Computed values

r2SCAN+rVV10 predicts that a C atom (in C8H10O2Ru; bonded to O and Ru, and to Pt of the surface; one of 2 alike) of the adsorbed product of the step Ru(dmbd)(CO)3 → Ru(dmbd)(CO)2* + CO* (dmbd = 2,3-dimethylbutadiene) on Pt(111)-(2×2) with 0.25 ML of O in fcc sites (coverage 0.94 per nm²) (remark: the program warned about the relaxation's electronic state; the product may have lower forms) has a C-O bond distance of 1.17 Å, a C-Ru bond distance of 2.02 Å, an adsorbate–substrate bond distance d(C–Pt) of 2.03 Å and a perpendicular height above the outermost heavy atom of the adsorbate-free substrate of 1.0 Å. HSE06-D3(BJ)//r2SCAN+rVV10 gives the reaction O-AlEt2* + N2H4 → O-AlEt(NHNH2)* + C2H6 (co-reactant's ligand exchange; following O-H* + AlEt3 → O-AlEt2* + C2H6; the grafted Al is bonded to one O and one OH of the surface) on low-cristobalite SiO$_{2}$(101) carrying 4.9 single (Q³) SiOH groups per 100 Å² (1.63 nm² cell) a theoretical thin-slab band gap including surface states before the reaction of 5.11 eV, a highest occupied level of the slab relative to the vacuum level before the reaction of -6.53 eV, a vacuum-referenced LUMO level of the slab prior to the reaction of -1.42 eV, a theoretical band gap E$_{g}$ of the thin slab with surface states at the transition-state geometry of 5.94 eV, a theoretical HOMO–LUMO gap of the thin slab after reaction (including surface states, any gaseous by-product removed) of 5.53 eV and a top of the slab's occupied states referenced to vacuum after the step once any gaseous product has left of -6.55 eV. r2SCAN molecular dynamics gives one impact of a neutral 35 eV Ar atom on clean Cu(111) dosed with 9.1 Cl atoms per nm² (incident along the normal, on a line that passes 0.84 Å from Cl 1.6 Å above the top and 0.17 Å from Cu 0.4 Å below the top, slab at 0 K, depths below the host's highest atom, negative above it) (remark: one trajectory, not a mean) a kinetic energy (KE) of the substrate atoms at a simulation time of 38.1 fs of 9.76 eV, a kinetic energy (KE) of the substrate atoms at a simulation time of 56.4 fs of 14.93 eV, a kinetic energy (KE) of the substrate atoms at a simulation time of 94.1 fs of 13.59 eV, a kinetic energy (KE) of the substrate atoms at a simulation time of 138 fs of 10.96 eV, a kinetic energy (KE) of the substrate atoms at a simulation time of 166.2 fs of 11.35 eV and a kinetic energy (KE) of the substrate atoms at a simulation time of 207.9 fs of 12.20 eV. LAK with a full core hole on r2SCAN geometries predicts that an O atom (neighbours Ga at 2.05 Å (which has 5 O), In at 2.16 Å (5 O), In at 2.21 Å (4 O), In at 2.23 Å (5 O); 2.44 Å from the defect) at an O vacancy (charge 0; the missing O was bonded to 2 In and 1 Ga; nearest metals In at 2.4 Å, In at 2.5 Å, Ga at 3.1 Å, Ga at 3.4 Å and In at 3.5 Å) in low-density a-InGaZnO$_{4}$ (ρ = 5.24 g/cm³) (remark: such values missed their lab check; a learned potential made the glass) has an O K-edge absorption onset shift relative to the same atom without the defect of -0.29 eV and an O K-edge XAS centroid shift vs. the same atom in the defect-free structure of -0.08 eV.